We ran r²SCAN with HSE06 band edges on P on Si's site in AgCuCdSiSe4 in I-4 and found that its unpaired-spin count for q = +1 is 0.00 and its unpaired-spin count for q = 0 is 1.
We ran r²SCAN with HSE06 band edges on a lithium vacancy defect in Li₅ReO₆ in No. 12 (4h position, fractional coordinates 0, 0.17, 0.5) and found that its unpaired-spin count for q = +1 is 0.00, its unpaired-spin count for q = 0 is 1 and its unpaired-spin count for q = -1 is 0.00.
We ran r²SCAN with HSE06 band edges on a nitrogen-on-oxygen substitution in Ca₅ZnO₆ in No. 12 (crystallographic position 8j, x/a = 0.24, y/b = 0.34, z/c = 0.75) (remark: further charges may be stable) and found that its unpaired-spin count for q = +3 is 0.00, its unpaired-spin count for q = 0 is 1 and its unpaired-spin count for q = -1 is 0.00.
We ran r²SCAN with HSE06 band edges on a carbon-on-nitrogen substitution in SrSi₆N₈ in No. 44 (4d position, fractional coordinates 0, 0.32, 0.14) and found that its unpaired-spin count for q = +1 is 0.00, its unpaired-spin count for q = 0 is 1 and its unpaired-spin count for q = -1 is 0.00.
We ran r²SCAN with HSE06 band edges on a vanadium-on-lithium substitution in Li₈N₂Te in No. 109 (Wyckoff position 8b at (0, 0.15, 0.18)) and found that its unpaired-spin count for q = +4 is 0.00, its unpaired-spin count for q = +3 is 1 and its unpaired-spin count for q = 0 is 4.
When a nitrogen-on-oxygen substitution in monoclinic dibarium magnesium disilicate (site multiplicity 4, Wyckoff letter e, coordinates 0 0.33 0.25) is calculated with r²SCAN with HSE06 band edges, the unpaired-spin count for q = +1 is 2, the unpaired-spin count for q = 0 is 1 and the unpaired-spin count for q = -1 is 0.00.
We ran r²SCAN+rVV10 with HSE06 band edges on antisite selenium on the tungsten sublattice in WMoSe₄ in No. 187 (remark: further charges may be stable) and found that its unpaired-spin count for q = 0 is 0.00 and its unpaired-spin count for q = -1 is 1.
When a cobalt-on-boron substitution in h-boron nitride in No. 194 is calculated with r²SCAN+rVV10 with HSE06 band edges, the unpaired-spin count for q = +1 is 1, the unpaired-spin count for q = -1 is 3 and the unpaired-spin count for q = -2 is 2.
We ran r²SCAN with HSE06 band edges on Cl on O's site in LiScO2 in I41/amd (remark: further charges may be stable) and found that its unpaired-spin count for q = +1 is 0.00 and its unpaired-spin count for q = 0 is 1.
When a gallium vacancy defect in chalcopyrite Ga₂AsP is calculated with r²SCAN with HSE06 band edges (remark: further charges may be stable), the unpaired-spin count for q = +1 is 0.00, the unpaired-spin count for q = -1 is 2, the unpaired-spin count for q = -2 is 1 and the unpaired-spin count for q = -3 is 0.00.
We ran r²SCAN+rVV10 with HSE06 band edges on a nickel-on-zinc substitution in La₃ZnGaSe₇ in No. 173 and found that its unpaired-spin count for q = 0 is 2, its unpaired-spin count for q = -1 is 1 and its unpaired-spin count for q = -2 is 0.00.
We ran r²SCAN with HSE06 band edges on antisite cadmium on the palladium sublattice in CdPdF₆ in No. 148 (remark: further charges may be stable) and found that its unpaired-spin count for q = 0 is 2, its unpaired-spin count for q = -1 is 1 and its unpaired-spin count for q = -2 is 0.00.
We ran r²SCAN with HSE06 band edges on a molybdenum-on-vanadium substitution in Ca₂VO₄Cl in No. 57 and found that its unpaired-spin count for q = +1 is 0.00, its unpaired-spin count for q = 0 is 1 and its unpaired-spin count for q = -1 is 0.00.
We ran r²SCAN with HSE06 band edges on an aluminum vacancy defect in Mg₃Al₂Si₃O₁₂ in No. 230 and found that its unpaired-spin count for q = -2 is 1 and its unpaired-spin count for q = -3 is 0.00.
When a nickel-on-magnesium substitution in Mg₂Pt₃O₈ in No. 12 is calculated with r²SCAN with HSE06 band edges (remark: further charges may be stable), the unpaired-spin count for q = 0 is 2.
We ran r²SCAN with HSE06 band edges on a native magnesium interstitial in ordered inverse spinel magnesium gallium oxide in No. 91 (remark: further charges may be stable) and found that its unpaired-spin count for q = +2 is 0.00 and its unpaired-spin count for q = +1 is 1.
When a zirconium-on-silicon substitution in sinoite (disilicon dinitride oxide) is calculated with r²SCAN with HSE06 band edges, the unpaired-spin count for q = +1 is 1, the unpaired-spin count for q = 0 is 0.00 and the unpaired-spin count for q = -2 is 0.00.
We ran r²SCAN+rVV10 with HSE06 band edges on a nickel-on-magnesium substitution in Mg₂HgTe₃ in No. 9 (Wyckoff site 4a, x = 0, y = 0.08, z = 0) and found that its unpaired-spin count for q = +1 is 3, its unpaired-spin count for q = 0 is 2 and its unpaired-spin count for q = -1 is 1.
When a phosphorus-on-sulfur substitution in RhSF in No. 156 is calculated with r²SCAN+rVV10 with HSE06 band edges, the unpaired-spin count for q = +1 is 0.00, the unpaired-spin count for q = 0 is 1 and the unpaired-spin count for q = -1 is 0.00.
When O on P's site in Mg3P2 in Ia-3 (site 24d at 0.27 0 0.25) is calculated with r²SCAN with HSE06 band edges, the unpaired-spin count for q = +1 is 0.00 and the unpaired-spin count for q = 0 is 1.
We ran r²SCAN+rVV10 with HSE06 band edges on a fluorine-on-bromine substitution in Ta₃SBr₇ in No. 8 (Wyckoff position 4b at (0.18, 0.25, 0.27)) and found that its unpaired-spin count for q = +1 is 1 and its unpaired-spin count for q = 0 is 0.00.
When a silicon vacancy defect in Sr₃Ta₆Si₄O₂₆ in No. 189 is calculated with r²SCAN with HSE06 band edges, the unpaired-spin count for q = -4 is 0.00.
We ran r²SCAN with HSE06 band edges on a niobium-on-titanium substitution in bismuth pyrotitanate in No. 12 and found that its unpaired-spin count for q = +1 is 0.00, its unpaired-spin count for q = 0 is 1, its unpaired-spin count for q = -1 is 0.00, its unpaired-spin count for q = -2 is 1 and its unpaired-spin count for q = -3 is 0.00.
We ran r²SCAN with HSE06 band edges on a boron vacancy defect in Ba₈Al₁₀O₅(BO₃)₁₂ in No. 2 (crystallographic site 2i, (x, y, z) = (0.07, 0.43, 0.33)) (remark: further charges may be stable) and found that its unpaired-spin count for q = +1 is 0.00, its unpaired-spin count for q = -1 is 0.00, its unpaired-spin count for q = -2 is 1 and its unpaired-spin count for q = -3 is 0.00.
We ran r²SCAN+rVV10 with HSE06 band edges on a lithium-on-calcium substitution in SrCa₂Te₃ in No. 71 (remark: further charges may be stable) and found that its unpaired-spin count for q = 0 is 1 and its unpaired-spin count for q = -1 is 0.00.
When Be vacancy in wurtzite BeSe in P63mc is calculated with r²SCAN with HSE06 band edges (remark: further charges may be stable), the unpaired-spin count for q = -1 is 1 and the unpaired-spin count for q = -2 is 0.00.
When a hydrogen interstitial in Lu₂Ti₄O₁₁ in No. 15 is calculated with r²SCAN with HSE06 band edges (remark: further charges may be stable), the unpaired-spin count for q = +1 is 0.00 and the unpaired-spin count for q = 0 is 1.
We ran r²SCAN+rVV10 with HSE06 band edges on a titanium-on-vanadium substitution in divanadium pentoxide in No. 63 and found that its unpaired-spin count for q = +3 is 0.00, its unpaired-spin count for q = +2 is 1, its unpaired-spin count for q = +1 is 0.00 and its unpaired-spin count for q = -1 is 0.00.
We ran r²SCAN+rVV10 with HSE06 band edges on a hydrogen vacancy defect in AgVO₃·H₂O in No. 62 (remark: further charges may be stable) and found that its unpaired-spin count for q = 0 is 1 and its unpaired-spin count for q = -1 is 0.00.
When Se on Sb's site in half-Heusler VRuSb in F-43m is calculated with r²SCAN with HSE06 band edges (remark: further charges may be stable), the unpaired-spin count for q = +1 is 0.00 and the unpaired-spin count for q = 0 is 1.
When an oxygen vacancy defect in BaBi₂O₆ in No. 162 is calculated with r²SCAN with HSE06 band edges, the unpaired-spin count for q = +2 is 0.00, the unpaired-spin count for q = +1 is 1, the unpaired-spin count for q = 0 is 0.00 and the unpaired-spin count for q = -1 is 1.
We ran r²SCAN with HSE06 band edges on a tungsten-on-niobium substitution in Cu₃NbSe₂S₂ in No. 35 (remark: further charges may be stable) and found that its unpaired-spin count for q = +1 is 0.00 and its unpaired-spin count for q = 0 is 1.